DFT results

WMoP2SbAs (space group Pm), 2 + 2 superlattice; MACE-MPA-0 (machine-learned potential); G_VRH: 68.60 GPa; Young's modulus E in the Hill approximation: 176.0 GPa; Poisson's ratio (Hill): 0.283; polycrystalline longitudinal elastic wave velocity vl: 5.094 km/s; transverse wave speed cT in a polycrystalline solid: 2.802 km/s; Debye temperature derived from elastic moduli: 361.2 K
triclinic Ga2Al2Se3S3 (space group P1), 1 + 1 superlattice; PET-OMat-S (machine-learned potential); G_VRH: 21.45 GPa; Young's modulus E in the Hill approximation: 51.53 GPa; maximum phonon frequency at Γ (simulation cell): 464.0 cm^-1; Poisson's ratio (Hill): 0.202; polycrystalline longitudinal elastic wave velocity vl: 4.008 km/s; transverse wave speed cT in a polycrystalline solid: 2.450 km/s
zinc-blende aluminum arsenide (space group F-43m); r²SCAN; G_VRH: 45.26 GPa; Young's modulus E in the Hill approximation: 113.4 GPa; second-order elastic constant C11: 117.6 GPa; second-order elastic constant C12: 55.98 GPa; second-order elastic constant C44: 58.56 GPa; Poisson's ratio (Hill): 0.253 [experiment: shear modulus 44 GPa, Young's modulus 116 GPa, C11 119.9 GPa (zincblende), C12 57.2 GPa (zinc blende, 300 K), C44 59.9 GPa (zinc blende, 77 K), Poisson's ratio 0.27]
rhombohedral LiBiSn2O6 (space group R3); MACE-MPA-0 (machine-learned potential); G_VRH: 53.35 GPa; Young's modulus E in the Hill approximation: 136.9 GPa; second-order elastic constant C11: 192.8 GPa; second-order elastic constant C12: 87.50 GPa; second-order elastic constant C13: 59.31 GPa; second-order elastic constant C33: 158.6 GPa
orthorhombic Ag2AlInTe4 (space group P2221), 2 + 2 superlattice; MACE-MPA-0 (machine-learned potential); G_VRH: 12.56 GPa; Young's modulus E in the Hill approximation: 33.88 GPa; Poisson's ratio (Hill): 0.348; polycrystalline longitudinal elastic wave velocity vl: 3.162 km/s; transverse wave speed cT in a polycrystalline solid: 1.526 km/s; Debye temperature derived from elastic moduli: 158.6 K
monoclinic ZnCdHg2S4 (space group Pm), 1 + 1 superlattice; PET-MAD-S 1.6 (machine-learned potential); G_VRH: 17.56 GPa; Young's modulus E in the Hill approximation: 47.99 GPa; maximum phonon frequency at Γ (simulation cell): 309.5 cm^-1
orthorhombic MnNi6Co (space group Amm2); SevenNet-l3i5 (machine-learned potential); G_VRH: 86.50 GPa; Young's modulus E in the Hill approximation: 223.4 GPa; maximum phonon frequency at Γ (simulation cell): 297.7 cm^-1; Poisson's ratio (Hill): 0.291; polycrystalline longitudinal elastic wave velocity vl: 5.754 km/s; transverse wave speed cT in a polycrystalline solid: 3.123 km/s
tetragonal BaSrTiSnO6 (space group P4/mmm), 2 + 2 superlattice; SevenNet-l3i5 (machine-learned potential); G_VRH: 94.89 GPa; Young's modulus E in the Hill approximation: 235.4 GPa; second-order elastic constant C11: 276.7 GPa; second-order elastic constant C12: 86.22 GPa; second-order elastic constant C13: 88.94 GPa; second-order elastic constant C33: 280.4 GPa
trigonal Rb2Au6P2IBr (space group P3m1), 1 + 1 superlattice; PBEsol; G_VRH: 8.02 GPa; Young's modulus E in the Hill approximation: 20.21 GPa; second-order elastic constant C11: 39.49 GPa; second-order elastic constant C12: 16.02 GPa; second-order elastic constant C13: 9.34 GPa; second-order elastic constant C33: 10.43 GPa
monoclinic Th2N2BrCl (space group P21/m), 2 + 2 superlattice; PET-MAD-S 1.6 (machine-learned potential); G_VRH: 41.23 GPa; Young's modulus E in the Hill approximation: 101.7 GPa; Poisson's ratio (Hill): 0.234; polycrystalline longitudinal elastic wave velocity vl: 3.812 km/s; transverse wave speed cT in a polycrystalline solid: 2.247 km/s; Debye temperature derived from elastic moduli: 270.5 K
orthorhombic Li2Mg2BiAs (space group Pmm2), 3 + 3 superlattice; PET-OMat-S (machine-learned potential); G_VRH: 25.55 GPa; Young's modulus E in the Hill approximation: 63.63 GPa
NaAgCl2 (space group Pmmm), 3 + 3 superlattice; PBEsol; G_VRH: 11.22 GPa; Young's modulus E in the Hill approximation: 30.61 GPa; Poisson's ratio (Hill): 0.363; polycrystalline longitudinal elastic wave velocity vl: 3.624 km/s; transverse wave speed cT in a polycrystalline solid: 1.678 km/s; Debye temperature derived from elastic moduli: 203.9 K
monoclinic Ga6P5As (space group Cm); GFN1-xTB (tight binding); G_VRH: 34.38 GPa; Young's modulus E in the Hill approximation: 88.11 GPa; maximum phonon frequency at Γ (simulation cell): 335.3 cm^-1; Poisson's ratio (Hill): 0.281; empirical Vickers hardness estimate: 5.192 GPa; polycrystalline longitudinal elastic wave velocity vl: 5.351 km/s
orthorhombic Ta3AsP2 (space group Imm2); SevenNet-0 (machine-learned potential); G_VRH: 61.29 GPa; Young's modulus E in the Hill approximation: 164.9 GPa; maximum phonon frequency at Γ (simulation cell): 351.6 cm^-1; Poisson's ratio (Hill): 0.346; polycrystalline longitudinal elastic wave velocity vl: 4.788 km/s; transverse wave speed cT in a polycrystalline solid: 2.326 km/s
tetragonal Fe2CuNi (space group P4/mmm); EAM (force field); G_VRH: 45.28 GPa; Young's modulus E in the Hill approximation: 121.9 GPa; second-order elastic constant C11: 230.2 GPa; second-order elastic constant C12: 43.99 GPa; second-order elastic constant C13: 121.9 GPa; second-order elastic constant C33: 153.7 GPa
monoclinic Hf2TiSnC2O2 (space group Pm), 1 + 1 superlattice; SevenNet-0 (machine-learned potential); G_VRH: 34.42 GPa; Young's modulus E in the Hill approximation: 93.07 GPa; Poisson's ratio (Hill): 0.352; polycrystalline longitudinal elastic wave velocity vl: 4.263 km/s; transverse wave speed cT in a polycrystalline solid: 2.037 km/s; Debye temperature derived from elastic moduli: 279.7 K
trigonal H2CaCdO2Cl2 (space group P3m1), 1 + 1 superlattice; PBE; G_VRH: 12.30 GPa; Young's modulus E in the Hill approximation: 32.66 GPa; maximum phonon frequency at Γ (simulation cell): 3741 cm^-1; Poisson's ratio (Hill): 0.327; polycrystalline longitudinal elastic wave velocity vl: 3.819 km/s; transverse wave speed cT in a polycrystalline solid: 1.935 km/s
c-silicon; PBE; G_VRH: 62.12 GPa; Young's modulus E in the Hill approximation: 151.1 GPa; second-order elastic constant C11: 152.6 GPa; second-order elastic constant C12: 56.70 GPa; second-order elastic constant C44: 73.89 GPa [experiment: shear modulus 64.1 GPa, Young's modulus 169 GPa (diamond, 298 K, in the (111) plane), C11 167.5 GPa (diamond), C12 64 GPa (cubic, single crystal, 298 K, adiabatic), C44 79.6 GPa (diamond, single crystal, pure)]
Mg4S2SeTe (space group Pm); PET-MAD-S 1.6 (machine-learned potential); G_VRH: 16.97 GPa; Young's modulus E in the Hill approximation: 45.60 GPa; maximum phonon frequency at Γ (simulation cell): 350.1 cm^-1; Poisson's ratio (Hill): 0.344; polycrystalline longitudinal elastic wave velocity vl: 4.929 km/s; transverse wave speed cT in a polycrystalline solid: 2.407 km/s
CsCaYTe3 (space group Cmcm); MACE-MPA-0 (machine-learned potential); G_VRH: 8.30 GPa; Young's modulus E in the Hill approximation: 21.27 GPa; Poisson's ratio (Hill): 0.282; polycrystalline longitudinal elastic wave velocity vl: 2.522 km/s; transverse wave speed cT in a polycrystalline solid: 1.390 km/s; Debye temperature derived from elastic moduli: 133.2 K
tetragonal MoWGe2Si2 (space group P4mm), 1 + 1 superlattice; PET-OMAD-S (machine-learned potential); G_VRH: 147.3 GPa; Young's modulus E in the Hill approximation: 352.2 GPa
Fe2CoNiB4 (space group Pmc21), 2 + 2 superlattice; PET-OMat-S (machine-learned potential); G_VRH: 144.1 GPa; Young's modulus E in the Hill approximation: 366.9 GPa
monoclinic PdCo2Pt (space group C2/m); SevenNet-0 (machine-learned potential); G_VRH: 67.61 GPa; Young's modulus E in the Hill approximation: 180.7 GPa; maximum phonon frequency at Γ (simulation cell): 203.9 cm^-1
Ga2SbAs (space group P-4m2), 3 + 3 superlattice; PBEsol (remark: doubtful); G_VRH: 30.93 GPa; Young's modulus E in the Hill approximation: 78.43 GPa; Poisson's ratio (Hill): 0.268; empirical Vickers hardness estimate: 4.671 GPa; polycrystalline longitudinal elastic wave velocity vl: 4.224 km/s; transverse wave speed cT in a polycrystalline solid: 2.379 km/s
monoclinic Al3P2As (space group Cm); GFN1-xTB (tight binding); G_VRH: 34.49 GPa; Young's modulus E in the Hill approximation: 88.67 GPa; maximum phonon frequency at Γ (simulation cell): 409.1 cm^-1; Poisson's ratio (Hill): 0.285; empirical Vickers hardness estimate: 5.208 GPa; polycrystalline longitudinal elastic wave velocity vl: 6.391 km/s
PdCoSi2 (space group Pmc21); PET-OMat-S (machine-learned potential); G_VRH: 79.34 GPa; Young's modulus E in the Hill approximation: 205.3 GPa; maximum phonon frequency at Γ (simulation cell): 405.0 cm^-1; Poisson's ratio (Hill): 0.294; polycrystalline longitudinal elastic wave velocity vl: 6.269 km/s; transverse wave speed cT in a polycrystalline solid: 3.385 km/s
monoclinic Zn3Cd3S2Se2Te2 (space group Pm), 1 + 1 superlattice; Stillinger-Weber (force field); G_VRH: 31.22 GPa; Young's modulus E in the Hill approximation: 80.57 GPa
Al2PBr (space group Pmn21); SevenNet-0 (machine-learned potential); G_VRH: 11.21 GPa; Young's modulus E in the Hill approximation: 28.61 GPa; maximum phonon frequency at Γ (simulation cell): 450.7 cm^-1
orthorhombic Fe2Co2PdPtNi2 (space group Pmmm), 1 + 1 superlattice; EAM (force field); G_VRH: 53.37 GPa; Young's modulus E in the Hill approximation: 144.7 GPa
tetragonal Hf2AlAsTe2 (space group P-4m2); PET-OMat-S (machine-learned potential); G_VRH: 38.90 GPa; Young's modulus E in the Hill approximation: 91.89 GPa; second-order elastic constant C11: 157.9 GPa; second-order elastic constant C12: 58.40 GPa; second-order elastic constant C13: 32.37 GPa; second-order elastic constant C33: 30.32 GPa
orthorhombic W6ReMo (space group Pmmm), 2 + 2 superlattice; MACE-MPA-0 (machine-learned potential); G_VRH: 90.49 GPa; Young's modulus E in the Hill approximation: 247.2 GPa; Poisson's ratio (Hill): 0.366; polycrystalline longitudinal elastic wave velocity vl: 4.895 km/s; transverse wave speed cT in a polycrystalline solid: 2.251 km/s; Debye temperature derived from elastic moduli: 299.0 K
Ta2HfNbV2C4 (space group Pc), 2 + 2 superlattice; MACE-MPA-0 (machine-learned potential); G_VRH: 111.4 GPa; Young's modulus E in the Hill approximation: 291.3 GPa; Poisson's ratio (Hill): 0.307; polycrystalline longitudinal elastic wave velocity vl: 6.155 km/s; transverse wave speed cT in a polycrystalline solid: 3.246 km/s; Debye temperature derived from elastic moduli: 468.1 K